Simulation summary

r2SCAN+U run on CaTi2O4 (I4_1/a) finished: stiffness coefficient c11 = 230 GPa, stiffness coefficient c12 = 77.4 GPa, stiffness coefficient c13 = 133 GPa, stiffness coefficient c33 = 178 GPa, stiffness coefficient c44 = 60.6 GPa, stiffness coefficient c66 = 9.9 GPa